{"compound": "Al1 Bi1 Cd1 Te1", "space_group": "R3m, No. 160", "system": "n-type conduction", "method": "r²SCAN + SOC", "remark": "The undoped crystal's own electrons and holes change the coefficient by 10 μV/K or more up to 10¹⁸ per cm³ at 600 K and up to 10¹⁸ at 900 K, and the second set's often at heavier doping and lower temperature too. Those values hang on the gap, and on giving electrons and holes the same relaxation time. r2SCAN can close a real gap. HSE06 gives these bands a gap of 0.08 eV", "absolute Seebeck coefficient S(T = 300 K) at doping level N = 1e+18 cm⁻³ [uV/K]": -66, "absolute Seebeck coefficient S(T = 300 K) at doping level N = 1e+19 cm⁻³ [uV/K]": -37}
{"compound": "SrAl4O7 (strontium dialuminate)", "space_group": "Pmn21, No. 31", "method": "r²SCAN", "C11 [GPa]": 115, "C12 [GPa]": 19.3, "C13 [GPa]": 11.7, "C22 [GPa]": 96.9, "C23 [GPa]": 8.3, "C33 [GPa]": 104}
{"compound": "Y2MgSe4", "space_group": "Fd-3m", "method": "r²SCAN+rVV10", "V/N [Å³ per atom]": 27.8}
{"compound": "LiNbO3-type zinc metagermanate", "system": "hole transport", "method": "HSE06 + SOC", "absolute Seebeck coefficient S(T = 600 K) at doping level N = 1e+18 cm⁻³ [uV/K]": 803, "absolute Seebeck coefficient S(T = 600 K) at doping level N = 1e+19 cm⁻³ [uV/K]": 605, "absolute Seebeck coefficient S(T = 600 K) at doping level N = 1e+20 cm⁻³ [uV/K]": 407, "absolute Seebeck coefficient S(T = 600 K) at doping level N = 1e+21 cm⁻³ [uV/K]": 210}
{"compound": "Fe2 Mn1 Na1 O12 P3", "space_group": "C2/c, No. 15", "method": "r²SCAN+U and HSE06", "high-frequency dielectric constant ε_∞": 3.26, "ε_ion": 6.77, "refractive index": 1.81, "optical birefringence": 0.073, "normal-incidence reflectance below the band gap": 0.083, "clamped-ion polarisability [Å³ per formula unit]": 22.6, "expt.": "refractive index 1.835 (alluaudite, at 589 nm, greatest principal value, natural sample, Fe/Mn = 2.29)"}
{"compound": "O8 Pd4 Sr1", "space_group": "R-3m, No. 166", "system": "at a temperature of 600 K", "method": "r²SCAN", "median velocity of phonons carrying heat along the worst-conducting direction [km/s]": 1.8, "median relaxation time τ of the heat carriers in the most thermally resistive direction [ps]": 9.1}
{"compound": "Al1 Bi1 S3", "space_group": "P21/c, No. 14", "method": "r²SCAN + SOC", "Seebeck coefficient S of the undoped material at 900 K [uV/K]": 293}
{"compound": "Y5Ge4", "space_group": "Cmce", "system": "at 300 K", "method": "r²SCAN", "50% thermal conductivity accumulation frequency at 100 nm grain size [cm-1]": 60, "90% thermal conductivity accumulation frequency at 100 nm grain size [cm-1]": 138}
{"compound": "KMnCl3 (potassium manganese trichloride)", "space_group": "Pnma, No. 62", "method": "r²SCAN+U and HSE06", "high-frequency dielectric constant ε_∞": 2.95, "ε_ion": 6.10, "refractive index": 1.72, "optical birefringence": 0.006, "normal-incidence reflectance below the band gap": 0.070, "clamped-ion polarisability [Å³ per formula unit]": 11.7}
{"compound": "Bi1 Ca1 N1 Sr2", "space_group": "P4/mmm, No. 123", "system": "at a temperature of 600 K", "method": "r²SCAN+rVV10", "median mean free path of heat-carrying phonons [nm]": 2.7, "κ-weighted median phonon speed [km/s]": 2.1, "median phonon scattering time for heat-carrying modes [ps]": 2.1}
{"compound": "K1 O2 Y1", "space_group": "R-3m, No. 166", "system": "n-type conduction", "method": "HSE06 + SOC", "absolute Seebeck coefficient S(T = 600 K) at doping level N = 1e+18 cm⁻³ [uV/K]": -639, "absolute Seebeck coefficient S(T = 600 K) at doping level N = 1e+19 cm⁻³ [uV/K]": -442, "absolute Seebeck coefficient S(T = 600 K) at doping level N = 1e+20 cm⁻³ [uV/K]": -249, "absolute Seebeck coefficient S(T = 600 K) at doping level N = 1e+21 cm⁻³ [uV/K]": -93}
{"compound": "AgBi2S3Cl", "space_group": "P21/m", "method": "r²SCAN", "specific heat at constant volume at 298 K [J g⁻¹ K⁻¹]": 0.253}